First-principles data

crystal & case & method & remark & shortest bond length W-W [Å] & longest bond length W-W [Å] & bond length W-C (to the adsorbate) [Å] & bond length W-Al (to the adsorbate) [Å] \\
\hline
bare W(110) & surface W atom (bonded to 10 W, and to C and Al of the adsorbate; 0.1 Å above the adsorbate-free surface's top heavy atom) beside reacted AlMe2Cl (split into C2H6Al (on W) and Cl (on W)), coverage 0.88 per nm² & r²SCAN+rVV10 & other products may be lower & 2.69 & 3.25 & 2.51 & 2.66 \\